Crystal	Symmetry	Case	Functional	Result
MgC2 (magnesium acetylide)	P42/mnm	(110) slab, d_slab = 8.3 Å	r²SCAN+rVV10	electron affinity 3.58 eV
Hf4MnRh3(110)	P4/mmm	d_slab = 9.1 Å	HISS	calculated band gap 0.00 eV
Cr4BiSe8	R-3m	-	HSE12s	largest spin moment on one atom 3.247 μB
GaTaO4 (gallium tantalate)	Pna21	(010) slab, d_slab = 4.6 Å	DFT (PBEsol)	surface energy 1.64 J/m2
LiYPo2	R-3m	-	DFT (PBEsol)	mean electron effective mass 0.36 m_e
MgAg2Cu(100)	I4/mmm	d_slab = 6.0 Å	HSE03	density of states within about 0.2 eV of the Fermi level 0.297 states/eV per atom
Pt8Ga(100)	I4/mmm	d_slab = 8.3 Å	DFT (PBEsol)	work function 5.31 eV
ZrTe	P-6m2	-	r²SCAN+D3(BJ)	density of states within about 0.4 eV of the Fermi level 0.224 states/eV per atom